- GeMg<sub>4</sub>N<sub>8</sub>Si<sub>2</sub>Sn (P1, #1): LAK (remark: doubtful: it includes the strain energy of another functional's geometry) energy of mixing from Mg2GeSiN4 and Mg2SnSiN4 in the Pc structure 9.695 meV/atom